First-principles data

crystal, symmetry, theory, remark, theoretical electronic band gap [eV]
Rb3CaMn2Br9, P-3m1, HSE06, -, 4.86
Co₂KS₂, I4/mmm, HSE06, -, 0.00
V4MoS8, P63/mmc, HSE06, -, 0.00
RaLi₄As₂, R-3m, HSE06, -, 1.20
CeAg3I8, R-3m, HSE06, -, 0.00
Y₅O₁₀Te₂Br₃, C2/m, HSE06, -, 4.56
Ni₂SiO₄, Pnma, HSE06, -, 5.12
Ca₄As₃, Pbam, HSE06, -, 1.13
Tl₃FrCl₄, Cmmm, HSE06, -, 3.72
KHoC₂O₆, C2/c, HSE06, 4f levels left out, 6.28
NbGa₄O₈, C2/m, HSE06, -, 1.47
Ag2ZnPdF6, P21/c, HSE06, -, 3.27